At the transition-state theory on optB88-vdW//r²SCAN+rVV10 level, TiBr4 adsorbed on a full inhibitor layer of aniline (bound by aniline → C6H6N* + ½ H2; 5.4 per nm²) on Cu(111) (clean surface) (supercell area of 1.48 nm²) (remark: not checked against measurements; with estimated vibrations) shows a log10 of the rate constant of molecular desorption in s⁻¹ (250 °C) of 12.9.
According to transition-state theory on rev-vdW-DF2//r²SCAN+rVV10, the reaction Hf(NMe2)4 → HfC8H24N4(H)* (in which the surface's O-H bond parts, with what it took from the surface in brackets; Hf(NMe2)4 = tetrakis(dimethylamido)hafnium) at a full inhibitor layer of imidazole (bound by imidazole + OH* → C3H3N2* + H2O; 3.3 per nm²) on amorphous HfO2 with 6.7 OH per nm² (1.19 nm² cell, gas at 10 Pa) (remark: not checked against measurements; from a constrained structure, not a true saddle; one patch of a glass that a learned potential made; the product can fall back, so it assumes a further step that takes 1 s; the true top may be higher; with estimated vibrations) has a log10 of the net rate per site in s⁻¹, ignoring competing reactions (150 °C) of -2.2, a log10 of the net rate per site in s⁻¹, ignoring competing reactions (250 °C) of -5.7 and a log10 of the net rate per site in s⁻¹, ignoring competing reactions (350 °C) of -8.2.
At the ωB97M-V//r²SCAN+rVV10 level, bis(ethylbenzene)molybdenum adsorbed on α-cristobalite SiO2(101) with 4.9 Cl per nm² (1.63 nm² cell) (remark: not checked against measurements) shows a molecular adsorption energy (negative if bound) of -0.76 eV.
According to transition-state theory on rev-vdW-DF2//r²SCAN+rVV10, the reaction [C4H9S]* + AlHMe2 → Me* + [C4H9S]AlHMe (AlHMe2 = hydridodimethylaluminium) at a full inhibitor layer of butanethiol (bound by BuSH → C4H9S* + ½ H2; 5.6 per nm²) on clean (100) surface of TiN (1.78 nm² slab cell, gas phase at 10 Pa) (remark: not checked against measurements; from a constrained structure, not a true saddle; in the adsorbed product the ligand only bridges to the surface; other bonds change too; the reference layer relaxed to a lower form; the top may be a constrained point on the way into the layer; with estimated vibrations) has a log10 of the reverse rate constant in s⁻¹ (250 °C) of 8.4.
At the transition-state theory on r²SCAN+rVV10 level, the reaction MoF6 → MoF5* + F* at a full inhibitor layer of butanal (bound by butanal → C4H7O* + ½ H2; 4.0 per nm²) on W(110) (clean surface) (1.48 nm² slab cell, gas phase at 10 Pa) (remark: not checked against measurements; from a constrained structure, not a true saddle; the adsorbed precursor is ionized, so this holds only at about one per cell; the top may be a constrained point on the way into the layer; with estimated vibrations) shows a log10 of the prefactor of the reaction from the adsorbed state in s⁻¹ (400 °C) of 12.0 and a log10 of the rate constant of the reaction from the adsorbed state in s⁻¹ (400 °C) of 10.2.
At the rev-vdW-DF2//r²SCAN+rVV10 level, the reaction [C5H14NSi]* + NiCp2 → C5H5* + [C5H14NSi]Ni(C5H5)* (NiCp2 = bis(cyclopentadienyl)nickel) at a full inhibitor layer of (dimethylamino)trimethylsilane (bound by SiMe3(NMe2) → SiC5H14N* + ½ H2; 1.9 per nm²) on Ru(0001) (clean surface) (supercell area of 1.57 nm²) (remark: not checked against measurements; from a constrained structure, not a true saddle) shows a transition-state energy (relative to the separated reactants) of 3.01 eV and an activation barrier (from the adsorbed state) of 3.44 eV.